r²SCAN predicts that CaCdSe2 (Pmn21) has a volume per atom of 27.6 Å3/atom.

r²SCAN+rVV10 gives RbMnP (P4/nmm) a magnetic moment per atom of 0.00 μB per atom.

r²SCAN+rVV10 predicts that CuAlTe2 (I-42d) has an E_f of -0.40 eV/atom.

r²SCAN+U gives vanadium(II) phosphate (V3(PO4)2) (C2/m) a highest magnetic moment on any atom of 2.20 μB, a saturation magnetic polarisation Js of 0.00 T and an energy change from FM to the most stable non-FM ordering of -227 meV per magnetic atom.

r²SCAN+U+rVV10 predicts that (H3O)Fe(AsF6)2F (Pnma) has a highest magnetic moment on any atom of 3.36 μB, a saturation magnetic polarisation Js of 0.00 T and an energy change from FM to the most stable non-FM ordering of -20 meV per magnetic atom.

r²SCAN gives BaZrWN4 (P21/m) a magnetic moment per atom of 0.00 μB per atom.

r²SCAN gives CuZn2O3 (C2/c) a highest magnetic moment on any atom of 0.62 μB, a saturation magnetic polarisation Js of 0.00 T and an energy change from FM to the most stable non-FM ordering of -8 meV per magnetic atom.

r²SCAN+rVV10 gives AgNbSiS4 (Pnma) a volume per atom of 19.4 Å3/atom.